## Ca₅YGe₃ [Pnma, orthorhombic], (031) slab
DFT (r2SCAN) results
remark: perhaps lowered by a distortion
surface energy: 0.74 J/m2

## hexagonal Laves phase Mn₂Co₃Ge [P6₃/mmc, hexagonal], (10-13) slab
DFT (r2SCAN) results
surface energy: 1.89 J/m2

## BaPt₂Sn [P6₃/mmc, hexagonal], (0001) slab
DFT (r2SCAN) results
surface energy: 0.80 J/m2

## CaGdO2 [R-3m], (10-14) surface
DFT (r2SCAN) results
surface energy: 0.78 J/m2

## Ba3Sr3Bi2N2 [P63/mmc], (11-20) surface
r²SCAN+rVV10 results
surface energy: 0.72 J/m2

## Ca6SnO8 [Fm-3m], (311) surface
DFT (r2SCAN) results
surface energy: 1.43 J/m2

## PbICl [P4/nmm], (100) surface
r²SCAN+rVV10 results
surface energy: 0.28 J/m2

## Ta2Ir5Pd [P4/mmm], (113) surface
DFT (r2SCAN) results
surface energy: 2.95 J/m2

## ZrAl₂Sn [I4/mmm, tetragonal], (110) slab
DFT (r2SCAN) results
surface energy: 1.02 J/m2

## Sc₃BO₆ [Pnma, orthorhombic], (100) slab
DFT (r2SCAN) results
surface energy: 1.49 J/m2

## GaSn₂Br₅ [Cmcm, orthorhombic], (001) slab
DFT (r2SCAN) results
surface energy: 0.06 J/m2

## Mg3Hf5O13 [R-3], (0001) surface
DFT (r2SCAN) results
surface energy: 1.28 J/m2

## Ba₄Sb₂Te [I-42d, tetragonal], (213) slab
DFT (r2SCAN) results
surface energy: 0.52 J/m2

## Li₃Ni₂ZnAs₃ [Amm2, orthorhombic], (011) slab, no spin
r²SCAN+rVV10 results
surface energy: 1.02 J/m2

## Fr₂SrF₄ [Pbam, orthorhombic], (101) slab
r²SCAN+rVV10 results
surface energy: 0.33 J/m2

## ZrTiZn4 [F-43m], (331) surface
DFT (r2SCAN) results
surface energy: 1.84 J/m2